Computed values

At the r²SCAN level, Cr3MoO6 (space group #146) shows a bulk modulus of 222 GPa.
At the r²SCAN level, LiMgTi2TaC2O3 (space group P21/m) shows a bulk modulus of 179 GPa.
According to r²SCAN+rVV10, Ba2NiTiO5 (space group #123) has a bulk modulus of 160 GPa.
According to r²SCAN, TiSnO4 (space group #35) has a bulk modulus of 192 GPa.
According to r²SCAN, LiAl2F7 (space group #15) has a bulk modulus of 58 GPa.
According to r²SCAN, Hf4N3 (space group #217) has a bulk modulus of 230 GPa.
According to r²SCAN, Ca2Pt3O8 (space group #166) has a bulk modulus of 133 GPa.
According to r²SCAN, ordered Ge0.9Si0.1 (space group #160) has a bulk modulus of 74 GPa.